Calculated properties

With r²SCAN, we obtain for Sn6Ir4Mg in No. 121 a real part of the dielectric constant at a wavelength of 633 nm of 14 and an imaginary part of the dielectric function at 633 nm of 11.

With r²SCAN, we obtain for La8CoIrPd2 in P2/m an Ir 5d electron count per atom (filled states) of 7.9, a mean energy of the filled iridium 5d states measured from the Fermi level of -2.98 eV, a Pd 4d electron count per atom (filled states) of 9.1 and a mean energy of the filled palladium 4d states measured from the Fermi level of -3.74 eV.

Calculations on Au2Ag7 in No. 162 with r²SCAN yield a resistivity × MFP, worst axis of 11.8 ×10⁻¹⁶ Ω m².

Calculations on GaPd2Zr2Sb in No. 122 with r²SCAN yield a Zr 4d electron count per atom (filled states) of 2.9, a VBM-referenced center of mass of the occupied Zr 4d partial DOS of -2.08 eV, a Pd 4d electron count per atom (filled states) of 9.1, a VBM-referenced center of mass of the occupied Pd 4d partial DOS of -3.93 eV, a Ga 4s electron count per atom (filled states) of 1.2 and a VBM-referenced center of mass of the occupied Ga 4s partial DOS of -6.08 eV.

Calculations on Gd2GeO5 in No. 15 with r²SCAN yield a m_e* at 19° from the (100) plane normal of 0.53 m_0, a conduction-band effective mass along b of 0.58 m_0 and an effective electron mass at 19° to the c direction of 0.64 m_0.

Calculations on Mo3Nb2Ti in No. 65 with r²SCAN yield a formation energy of -0.09 eV per atom.

With r2SCAN+rVV10, we obtain for ScLa3K4S8 in No. 166 a S 3p electron count per atom (filled states) of 4.9 and a VBM-referenced center of mass of the occupied S 3p partial DOS of -1.15 eV.

Calculations on Pd8InSn2 in C2/m with r²SCAN yield a ħω_p of 5.43 eV, an RMS Fermi velocity of 6.60 ×10⁵ m/s, a ρ_0 × λ of 11.7 ×10⁻¹⁶ Ω m², an ω_p,min of 5.31 eV, a maximum plasma energy ħω_p of 5.63 eV and a figure of merit ρλ along the optimal transport axis of 11.1 ×10⁻¹⁶ Ω m².

With r²SCAN, we obtain for NiCu2S4 in No. 74 a formation energy of -0.26 eV per atom.

With r²SCAN, we obtain for La3Pd2Cu3 in Cmcm a V/N of 22.6 Å^3/atom.

Calculations on BiAlSbO6 in P-31c with r²SCAN yield a R at λ = 450 nm of 22 %, a R at λ = 550 nm of 19 %, a R at λ = 633 nm of 12 % and a R at λ = 650 nm of 12 %.

Calculations on stibiopalladinite (Pd5Sb2) with r²SCAN yield a mass per unit volume of 10.8 g/cm^3. In experiments on Pd5Sb2 (stibiopalladinite, P63cm), the density is 10.8 g/cm³ (calculated from X-ray cell).

With r²SCAN, we obtain for AuCa3Ge3 in No. 12 an Au 5d electron count per atom (filled states) of 9.7, a mean energy of the filled gold 5d states measured from the Fermi level of -5.04 eV, a Ge 4s electron count per atom (filled states) of 1.6, a mean energy of the filled germanium 4s states measured from the Fermi level of -8.50 eV, a Ge 4p electron count per atom (filled states) of 3.6 and a mean energy of the filled germanium 4p states measured from the Fermi level of -2.44 eV.

Calculations on CmOBr in No. 129 with r2SCAN+rVV10 yield an electron density-of-states effective mass of 2.3 m_0, an effective DOS N_c (T = 300 K) of 8.7e+19 cm⁻³, a ΔE to next CB (same spin) of 0.27 eV, a m_h* of 3.6 m_0, a density-of-states mass m_d* for holes of 5.5 m_0 and an effective valence band density of states (300 K) of 3.3e+20 cm⁻³.

With r2SCAN+rVV10, we obtain for C17H16Br2N2O2Zn in No. 2 a nearest-neighbour Zn–O distance of 1.98 angstrom.

Calculations on NpPtSr2O6 in No. 12 with r²SCAN yield an electron effective mass m* of 1.80 m_0.

Calculations on Y3Te2S in No. 139 with r2SCAN+rVV10 yield a spectral position of the reflectivity minimum of 440 nm and a reflectivity at the bottom of the spectral dip of 18 %.

Calculations on Ti4CN3 in No. 221 with r²SCAN yield a real part of the dielectric constant at a wavelength of 633 nm of -4.2 and an imaginary part of the dielectric function at 633 nm of 4.6.

With r²SCAN, we obtain for ZnNiTi in No. 63 a Ti 3d electron count per atom (filled states) of 3.1, a mean energy of the filled titanium 3d states measured from the Fermi level of -1.97 eV, a Ni 3d electron count per atom (filled states) of 8.8, a mean energy of the filled nickel 3d states measured from the Fermi level of -2.42 eV, a Zn 3d electron count per atom (filled states) of 9.9 and a mean energy of the filled zinc 3d states measured from the Fermi level of -7.43 eV.

Calculations on Ti4IrPd in P4/mmm with r²SCAN yield a N(E_F) of 0.53 per eV per atom.

With r²SCAN, we obtain for Zn6CaSi2 in No. 123 a R at λ = 450 nm of 63 %, a R at λ = 550 nm of 62 %, a R at λ = 633 nm of 64 % and a R at λ = 650 nm of 64 %.

Calculations on NiPO4 in No. 63 with r2SCAN+U yield a local magnetic moment on Ni of 1.76 μB.

Calculations on RhRu2 in No. 12 with r²SCAN yield a ratio of absorption cross-section to particle volume for a small sphere suspended in water at wavelengths of 400 to 700 nm of 5.6 μm²/μm³ and a ratio of absorption cross-section to particle volume for a small sphere suspended in water at wavelengths of 700 to 1350 nm of 2.3 μm²/μm³.

With r²SCAN, we obtain for Co4NdB4 in No. 86 (remark: 4f moments left out) a logarithmic volume derivative of the magnetic moment of 11.8 and a bulk modulus B of 200 GPa.

With r²SCAN, we obtain for Au3Na4CsF12 in No. 204 a N(E_F) of 0.76 per eV per atom.

With r2SCAN+rVV10, we obtain for C10H4Cl4O2 in No. 88 a formation energy of 0.06 eV per atom.

With r²SCAN, we obtain for ordered YPd2Ga0.5Al1.5 in No. 115 a R at λ = 450 nm of 46 %, a R at λ = 550 nm of 60 %, a R at λ = 633 nm of 72 % and a R at λ = 650 nm of 72 %.

Calculations on CmPt2 in Fd-3m with r²SCAN yield a logarithmic volume derivative of the magnetic moment of 0.09 and a bulk modulus B of 172 GPa.

With r²SCAN, we obtain for ZnAuZr in No. 187 a formation energy of -0.50 eV per atom.

With r²SCAN, we obtain for Sn2IrRhMg4 in No. 187 an electronic density of states N(E_F) with SO coupling of 0.35 per eV per atom.

With r²SCAN, we obtain for CuNiV2 in No. 123 a resistivity × MFP, worst axis of 12.1 ×10⁻¹⁶ Ω m².

With r²SCAN, we obtain for PdSr4Ba in No. 12 a V/N of 49.0 Å^3/atom.